Computed values

Cs2InH5 (P4/mmm)
functional: PET-OMAD-S (machine-learned potential)
G_H: 12.71 GPa
Hill Young's modulus E_H: 29.88 GPa
stiffness matrix element C11: 31.83 GPa
stiffness matrix element C12: 0.46 GPa
stiffness matrix element C13: 8.20 GPa
stiffness matrix element C33: 45.71 GPa

MnFe2Al3 (Cmmm), at 4 GPa
functional: DFT-LDA
mean density of states in a window of roughly ±0.2 eV centred on E_F: 1.005 states/eV per atom
DOS spin polarization near E_F: -57.23 %
maximum atom-resolved spin moment: 1.962 μ_B

HfO3 (Cmcm)
functional: rev-vdW-DF2
strong-absorption edge at α = 10 × 10⁴ cm⁻¹: 5.556 eV
power reflection coefficient at 589 nm: 12.93 %
refractive index at 589 nm: 2.123
extinction coefficient κ (λ = 589 nm): 0.000
refractive index at 193 nm: 2.989
extinction coefficient κ (λ = 193 nm): 0.524

C12H10I2ZnN2O4 (P-1)
functional: rVV10
remark: doubtful: the cell isn't fully relaxed
compression modulus: 14 GPa

Nb2Ni3Co (R-3m)
functional: MACE-MPA-0 (machine-learned potential)
E_f: -0.18 eV/atom

Sr3Cr2O8 (R-3m)
functional: HLE17
DOS spin polarization near E_F: 100 %
maximum atom-resolved spin moment: 1.146 μ_B

La3Ir7Pd2 (R-3m)
functional: PBEsol+SOC
calculated band gap: 0.00 eV

PuCo3 (R-3m), +1.5% (0001) biaxial strain, out-of-plane dimension fixed
functional: GGA-PBEsol
remark: doubtful
average nearest-neighbor distance: 2.518 Å
shortest Pu–neighbor distance in the first coordination shell: 2.815 Å
distance from Pu to its farthest first-shell neighbor: 3.364 Å